DFT results

metallic rhodium in Fm-3m, brittle cleavage along a (111) sheet of Hf solutes occupying Rh lattice sites, Γ_Hf = 4.0 nm⁻² (1 per 4 primitive 2D cells), cell charge q = 0, cleaved between atomic planes spaced by 2.19 Å by DFT-r2SCAN (remark: this method missed its lab check; r2SCAN probably overstates the clean faces' magnetism) -> relaxed ΔW_sep per Hf atom (bulk-to-surface E_seg, negative if embrittling) 0.10 eV, relative change in relaxed W_sep vs. the pure crystal 1.4 %